Calculated properties

At the r²SCAN+rVV10 level, tetragonal (P42/nmc) ZrO2 with Gd on 12.5% of the cation sites and F on 6.25% of the anion sites (stress-free, one quasi-random Zr28Gd4O60F4 cell) shows an average Born effective charge of Gd of 4.04 e, an average Born effective charge of Zr of 5.36 e, an average Born effective charge of O of -2.66 e and an average Born effective charge of F of -1.60 e.
According to r²SCAN+rVV10, polar orthorhombic (Pca2_1) ZrO2, Gd on 3.12% of cation sites, Sc on 3.12% of cation sites, compensating O vacancies on 1.56% of O sites (zero pressure, one Zr30GdScO63 SQS) has an average Born effective charge of Gd of 4.06 e, an average Born effective charge of Zr of 5.35 e, an average Born effective charge of Sc of 3.85 e and an average Born effective charge of O of -2.67 e.
At the r²SCAN+rVV10 level, monoclinic (P21/c) ZrO2 with Gd on 3.12% of the cation sites and Nb on 3.12% of the cation sites (stress-free, one quasi-random Zr30GdNbO64 cell) shows an average Born effective charge of Gd of 4.02 e, an average Born effective charge of Zr of 5.32 e, an average Born effective charge of Nb of 6.25 e and an average Born effective charge of O of -2.65 e.
At the r²SCAN+rVV10 level, HfO2 with the monoclinic P21/c structure, Gd acceptors on 12.5% of the cation sublattice, O-site vacancies (3.12%) providing charge compensation (ε_xx = ε_yy = +2% referred to the polar phase's (001) plane, this phase's own lowest-energy orientation, one SQS realization, Hf28Gd4O62) shows an average Born effective charge of Gd of 3.96 e, an average Born effective charge of Hf of 5.08 e and an average Born effective charge of O of -2.55 e.